With transition-state theory on HSE06-D3(BJ)//r2SCAN+rVV10, we obtain for the reaction N-H* + Hf(NMe2)4 → N-Hf(NMe2)3* + HNMe2 (Hf(NMe2)4 = tetrakis(dimethylamido)hafnium) at a full inhibitor layer of methanesulfonic acid (bound by MeSO3H + NH2* → CH3SO3* + NH3; 3.4 per nm²) on amorphous Si3N4, surface groups: 4.3 NH2/nm² + 4.3 NH/nm² (1.16 nm² periodic slab, gas held at 10 Pa) (remark: not checked against measurements; its edge-sharing tetrahedra may be unusually reactive; one patch of a glass that a learned potential made; the slab has a lower form; with estimated vibrations) a lg(r_net / s⁻¹) per site, competing pathways excluded, T = 150 °C of -25.2, a lg(r_net / s⁻¹) per site, competing pathways excluded, T = 250 °C of -21.6 and a lg(r_net / s⁻¹) per site, competing pathways excluded, T = 350 °C of -19.1.
With PBE0-D3(BJ), we obtain for the gas-phase reaction W(C6H6)2 → W(C6H6) + C6H6 (remark: not checked against measurements; a ground state's spin is unsure) a bond dissociation enthalpy at 298 K of 387.9 kJ/mol and an entropy of reaction at 298 K and 1 bar of 195 J/(mol K).
Calculations on a nitrogen–gallium defect pair (NO–GaSi) in alpha-quartz silicon dioxide in #154 (charge -1, spin 1/2, about C1 symmetry, nucleus: Ga with 3 O at 1.81 Å and 1 N at 1.87 Å, part of the defect, 1.87 Å from the atom with the most spin) with DD-PBE0 on HSE06 geometries yield a nuclear quadrupole coupling constant (NQCC) of gallium-69 of -15.0 MHz and a local spin population from Voronoi analysis of 0.002 electrons.
Calculations on a lattice vacancy (VSi) in diamond cubic elemental silicon in #227 (μ_tot(q = +1) = 1 μB, μ_tot(q = 0) = 0 μB) with DD-r2SCAN (remark: the spin is unsure; a lower electronic state was found; may be wrong, to judge by measurements; such values missed their lab check) yield a ħΩ (charge +1, +1/0 configuration coordinate) of 15 meV, a Franck–Condon energy EFC in final charge state 0, from the ground-state geometry of initial charge state +1 of 0.50 eV, a Huang–Rhys factor on the q = 0 potential energy surface, starting from the q = +1 structure of 36, a ħΩ (charge 0, +1/0 configuration coordinate) of 14 meV and a 0 K emission peak width (FWHM) for capture of a CBM electron by the +1 charge state of 0.14 eV.
With DFT-PBEsol, we obtain for charge-compensated Be-doped HfO2, space group Pbcn (No. 60), 3.12% cation-site doping, 1.56% of O sites vacant (σ = 0, single SQS configuration, Hf31BeO63) (remark: not checked against measurements) a smallest of the three pseudocubic lattice parameters of 4.917 angstrom, an intermediate pseudocubic lattice constant of 5.192 angstrom and a maximum pseudocubic lattice parameter of 5.696 angstrom.
Calculations on the reaction MoCp(CO)2(NO)* → Mo(CO)2(NO)* + (Cp)* on Mo(321) with rev-vdW-DF2 (remark: this method missed its lab check; it probably has a faster way to split; only an estimate, as no saddle converged; further bonds break past the saddle) yield an activation barrier relative to the adsorbed reactant of 1.34 eV and an ETS relative to the gas-phase reactant of -4.97 eV.
With DFT (r2SCAN), we obtain for a Ga atom (bonded to 5 O; 3.99 Å from the defect) at an O vacancy holding two H (charge 0; as two H on metals; the missing O was bonded to 1 In and 2 Ga; nearest metals Ga at 2.0 Å, Ga at 2.0 Å, In at 2.4 Å, Zn at 2.9 Å and Zn at 3.0 Å) in amorphous InGaZnO4 (remark: not checked against measurements; a learned potential made the glass; with the core hole its sign may differ) a Ga 1s XPS binding energy shift (initial-state approximation) referenced to the mean of all Ga sites in the defect-free film of 0.50 eV and a Ga 1s binding energy shift in the initial-state approximation, relative to the same atom without the defect of 0.24 eV.
Calculations on one Zn atom on free-standing graphene bearing a double vacancy with 4 rim substitutions alternating between N and O with rev-vdW-DF2 on r2SCAN+rVV10 geometries (remark: not checked against measurements; a trap on the path costs more to leave; leaving the opening costs more; this method shows no barrier at that structure) yield a permeation barrier across the sheet, referenced to the landing site of -0.03 eV.
With rev-vdW-DF2, we obtain for CHCHCHC(CH)CHC on the (0001) surface of ruthenium precovered with 2.0 CN species per nm² (surface cell area 1.02 nm²) (remark: this method missed its lab check on clean surfaces) a ΔEf [CH4(g)/H2(g) reference] of 5.99 eV and a ΔE_ads relative to the clean surface (positive = weaker adsorption) of 0.14 eV.
Calculations on the gas-phase dissociative ionization e⁻ + tBuSH → StBu + H⁺ + 2 e⁻ (parent molecule: tert-butanethiol) with r2SCAN-D4//ωB97X-D3(BJ) (remark: not checked against measurements) yield a thermochemical threshold at 0 K of 17.22 eV.
With RPBE//rev-vdW-DF2, we obtain for the reaction CCHCHCCHC* → CCHCHC* + CHC* on Rh(111) an activation barrier relative to the adsorbed reactant of 1.50 eV.
Calculations on a rearranged hydroxyl-terminated (OH) hexagonal La2O3(0001) slab after HCl adsorption at 3.3 molecules nm⁻² (1.20 nm² surface cell) with r2SCAN+rVV10 (remark: a rebuilt layer, which a real surface needn't reach; from a provisional projection) yield an average La-O back-bond ICOHP before surface modification (bonds that stay intact, surface La that receives 2 added Cl) of -3.38 eV and a mean ICOHP of remaining lanthanum–oxygen back bonds after the modification at surface La attached to 2 added Cl of -3.09 eV.
Calculations on a Zn atom (neighbours O at 1.97, 2.02, 2.02 and 2.05 Å; H at 1.78 Å; nearest metal Zn at 2.76 Å; 1.78 Å from the defect) at interstitial H (charge 0; as H on metal; nearest metals Zn at 1.8 Å, Zn at 1.9 Å, In at 2.1 Å, Zn at 2.1 Å and In at 3.2 Å) in amorphous phase of In-Ga-Zn-O with 5:1:6 cation stoichiometry with DFT (r2SCAN) (remark: a learned potential made the glass; the structure isn't a minimum in HSE06; the isotropic part lacks core polarization; this form is never the stable one in HSE06) yield an isotropic ⁶⁷Zn hyperfine coupling constant of -26.6 MHz, a zinc-67 principal hyperfine parameter A of smallest magnitude of -12.7 MHz, a ⁶⁷Zn hyperfine principal value (intermediate in magnitude) of -30.4 MHz and a ⁶⁷Zn HFC tensor principal value of greatest magnitude of -36.5 MHz.
Calculations on the etch step (*F)2(*O)3AlF → the surface without it + AlF3(g) (AlF3 leaving; once the site has reacted with 3 HF) on clean (0001)-oriented α-Al2O3 slab (1.37 nm² surface cell) with r2SCAN+rVV10 (remark: not checked against measurements; it's only for a move to another site; the saddle may be that of another motion) yield a reaction barrier of 3.84 eV.
With CCSD(T)//ωB97X-D3(BJ), we obtain for the gas-phase dissociative electron attachment e⁻ + AsH2(OMe) → AsH2 + OCH3⁻ (remark: not checked against measurements) a thermochemical threshold at 0 K of 1.33 eV.
Calculations on the reaction of Si(OH)2(OSiH3)(CH2NH2) with H2O in water to give Si(OH)3(CH2NH2) and SiH3(OH) (non-ionized species at 1 mol·L⁻¹ in pure water, solvent not modeled explicitly) with ωB97M-V/C-PCM//B3LYP-D4 (remark: checked against only a few measurements) yield a free energy of reaction ΔGr (T = 25 °C) of -32.8 kJ/mol.